DFT results

Al for Si in plane 3 (site 1, with 4 Si as neighbours) at a contact of amorphous Ti0.50Si0.50 on Si, sample 11; r2SCAN (VASP, unrelaxed, k points: 4); impurity segregation energy from the bulk: -0.62 eV; electron barrier height shift: 0.272 eV